crystal & space group & method & result \\
\hline
BaY₂Ge₃O₁₀ & P2₁/m & HSE06 & calculated electronic band gap 5.51 eV \\
RbYTe4 & P4/nbm & r²SCAN+rVV10 & valence-band separation Ev1 − Ev2 0.73 eV \\
Ba₃Rh₂IrO₉ & R3̄m & r2SCAN & Vzz at the Rh nucleus 10.4 ×10²¹ V/m²; EFG asymmetry parameter η at the Rh site 0.00 \\
Ag₂Nb₄O₁₁ & R3c & r2SCAN & hull distance 5 meV per atom; atomisation energy per atom 6.11 eV/atom; mass per unit volume 6.12 g/cc \\
C₁₃H₉AlBCl₆N & P1̄ & r²SCAN+rVV10 & hole effective mass at 10° from [110] 1.6 m₀; hole effective mass at 3° from [11̄0] 3.2 m₀ \\
Nb3W(PO4)6 & R3 & r²SCAN+U & per-atom electron population of the occupied Nb(4d) states 2.5; DOS-weighted average of E − E_VBM over occupied Nb 4d states -7.09 eV; per-atom electron population of the occupied W(5d) states 3.9; DOS-weighted average of E − E_VBM over occupied W 5d states -2.63 eV; per-atom electron population of the occupied P(3p) states 1.0; DOS-weighted average of E − E_VBM over occupied P 3p states -7.67 eV \\
Rb₄Cd₂PbSn & Amm2 & r2SCAN & valence-band separation Ev1 − Ev2 0.43 eV \\
Ti₆PdSb₂ & P6̄2m & r2SCAN & per-atom electron population of the occupied Ti(3d) states 3.0; DOS-weighted average of E − EF over occupied Ti 3d states -1.44 eV; per-atom electron population of the occupied Pd(4d) states 9.0; DOS-weighted average of E − EF over occupied Pd 4d states -4.43 eV; per-atom electron population of the occupied Sb(5s) states 1.5; DOS-weighted average of E − EF over occupied Sb 5s states -10.48 eV \\
Ag₂AsHSe₄ & P1 & r²SCAN + SOC & energy separation of the spin-split valence bands 45 meV; CB spin splitting 6 meV; coefficient α of the linear-in-k spin splitting in the conduction band 0.34 eV Å \\
Ba₈Sb₅S & I4̄ & r²SCAN+rVV10 & Ba 5d contribution to N(EF) in states per eV per Ba atom 0.25; Sb 5s contribution to N(EF) in states per eV per Sb atom 0.006; Sb 5p contribution to N(EF) in states per eV per Sb atom 1.38; S 3p contribution to N(EF) in states per eV per S atom 0.053 \\
ZrRhIrCu & Pmmm & r2SCAN & Zr 4d contribution to N(EF) in states per eV per Zr atom 0.28; Rh 4d contribution to N(EF) in states per eV per Rh atom 1.08; Ir 5d contribution to N(EF) in states per eV per Ir atom 1.20; Cu 3d contribution to N(EF) in states per eV per Cu atom 0.41 \\
TlCaLaCl₆ & P3̄1c & r²SCAN+rVV10 shifted to the HSE06 gap & n∞ 1.72; high-frequency relative permittivity 2.96; refractive index at 589 nm 1.75; Δn(λ → ∞) 0.026; birefringence (λ = 589 nm) 0.027; Abbe value 37 \\
BaMn₃(PO₄)₃ & Imma & HSE06 & calculated electronic band gap 1.37 eV \\
La2CuSn3 & Cm & r2SCAN & formation energy from the elements -0.63 eV/atom \\
La₂Ni₄AsP₃ & P4̄m2 & r2SCAN & average atomic basin volume of lanthanum from Bader analysis 19.3 Å3; average atomic basin volume of nickel from Bader analysis 12.3 Å3; average atomic basin volume of arsenic from Bader analysis 16.9 Å3; average atomic basin volume of phosphorus from Bader analysis 17.7 Å3 \\
Zr₄ZnGa & P4/mcc & r2SCAN & Im ε_inter at ħω = 3 eV 12; Im ε_inter at ħω = 5 eV 7.8 \\
K₄VCl₆ & P4/mnc & r²SCAN+U+rVV10 & net spin moment 0.00 μ_B/atom \\
C₁₈H₁₄N₂O₄Zn & C2/c & r²SCAN+rVV10 & valence-band separation Ev1 − Ev2 0.00 eV \\
W₂Zn₉Ga₃ & P3̄m1 & r2SCAN & average interband dielectric loss factor ε″ over the 800–2500 nm band 12 \\
CsAuO2 & Cmcm & r2SCAN & hole effective mass along the c axis 0.91 m₀; hole mass along the a-axis 6.7 m₀; hole effective mass along [010] 27 m₀ \\
TlCr(SeO₄)₂ & P3̄ & r2SCAN & per-atom electron population of the occupied Tl(6s) states 2.0; DOS-weighted average of E − E_VBM over occupied Tl 6s states -2.71 eV; per-atom electron population of the occupied Tl(6p) states 0.4; DOS-weighted average of E − E_VBM over occupied Tl 6p states -3.26 eV; per-atom electron population of the occupied Cr(3d) states 4.0; DOS-weighted average of E − E_VBM over occupied Cr 3d states -1.99 eV \\
C₂₀H₂₀AsF₆O₄S₈ & P1̄ & r²SCAN+rVV10 & real part of the relative permittivity at 633 nm 3.2; ε2 at 633 nm 0.07 \\
NbCo₂Cu & P4/mmm & r2SCAN & unscreened free-carrier plasma energy ħω_p 1.85 eV; unscreened plasma energy (minimum over polarisation directions) 1.74 eV; lowest-energy plasmon 9.52 eV; solar absorptance αs (opaque) 36 %; luminous transmittance of a 10 nm thick film 8 %; spectral width of the indefinite-permittivity range 0.00 eV \\
Mn₄In₄Se₅S₅ & Cm & r²SCAN+rVV10 & electron effective mass m* (in-plane) 0.18 m₀; electron DOS mass mde 0.18 m₀; Nc at 300 K 2e+18 per cm³; splitting between the lowest CB and the next like-spin CB 0.61 eV; absolute energy difference between the majority- and minority-spin conduction band edges 0.00 eV; effective mass of a hole (m*h) 1.2 m₀ \\